First-principles data

| Compound | Symmetry | Case | Method | Remark | Result |
|---|---|---|---|---|---|
| a-Ga-Zn-O (cation ratio Ga:Zn = 1:2) | - | Zn atom (bonded to 4 O at 1.95 to 2.00 Å), pristine, quenched model 6 | HSE06 on r2SCAN geometries | such values missed their lab check; a learned potential made the glass; the sign means little, as η is near 1 | ⁶⁷Zn C_Q -18.0 MHz |
| reaction Mo(acac)3* → Mo(CH₃C(O)CC(CH₃)O)(acac)2* + H* on Mo(110) precovered with 9.1 H per nm² | - | 1.75 nm² cell, acac: acetylacetonate | optB88-vdW//rev-vdW-DF2 | the same calculation in rev-vdW-DF2 missed its lab check on clean surfaces' barriers | activation energy (E_a) relative to the adsorbed reactant state 0.74 eV; transition-state level on the energy profile, with the gas-phase reactant as zero -4.58 eV; ΔE_a,app (covered − clean), with gas-phase reference states 1.27 eV |
| amorphous In-Zn oxide (In:Zn = 1:5) | - | In atom (neighbours O at 2.06, 2.09, 2.20, 2.25, 2.30 and 2.31 Å; nearest metal Zn at 2.85 Å), defect-free, quenched sample 3 | r2SCAN ΔSCF | not checked against measurements; a learned potential made the glass | E_B(In 3d) − ⟨E_B(In 3d, defect-free film)⟩ -0.37 eV |
| 2H-WSe2 | P63/mmc | Re on W's site next to interstitial H, 2H polytype, at the measured lattice, charge +1, C2v symmetry, local vibrational mode: the 2nd highest of 3 | DFT (r2SCAN) | - | harmonic frequency shift on replacing the defect's hydrogen with deuterium -329.8 cm-1; ν(H)/ν(D) (harmonic, H → D at the defect) 1.409 |